{"compound": "ordered BaIn₃.₅Al₀.₅", "space_group": "C222", "system": "Pb_{In} center (site 1 of 5), substitution level 1/21", "method": "HSE06 hybrid DFT", "remark": "doubtful: it includes the strain energy of another functional's geometry", "substitutional energy [eV]": 0.3}
{"compound": "ScTe4", "space_group": "P4/mcc", "method": "PET-MAD-S 1.6 (machine-learned potential)", "softest optical mode frequency at q = 0 (negative if unstable) [cm-1]": 51.21}
{"compound": "Bi₃Yb₄", "space_group": "I-43d", "system": "neutral Xeᵢ center, simulation box of 28 atoms", "method": "HISS", "density of states within about 0.4 eV of the Fermi energy [states/eV per atom]": 0.429}
{"compound": "Bi₂TiZr₆", "space_group": "P31m", "system": "neutral Zr_{Bi} center, simulation box of 27 atoms", "method": "SCAN+rVV10", "density of states within about 0.4 eV of the Fermi energy [states/eV per atom]": 0.831}
{"compound": "CoFeAs", "space_group": "P31m", "system": "Ir_{Co} center, substitution level 1/9", "method": "DFT-LDA", "density of states within about 0.4 eV of the Fermi energy [states/eV per atom]": 1.000, "spin polarization P close to the Fermi level [%]": -58.12, "cell spin magnetic moment [μB]": 20.49, "largest local magnetic moment (spin contribution) [μB]": 2.226}
{"compound": "RuWV₄(1 0 1) slab", "space_group": "P4/mmm", "system": "11.3 Å thick film", "method": "r2SCAN meta-GGA", "calculated E_gap [eV]": 0.0}
{"compound": "EuAuZn2Ge", "space_group": "Fmm2", "method": "GGA-PBEsol", "atomic volume [Å3/atom]": 19}
{"compound": "Zn₄SiGe₃As₈", "space_group": "C2", "method": "r2SCAN meta-GGA", "atomic volume [Å3/atom]": 22}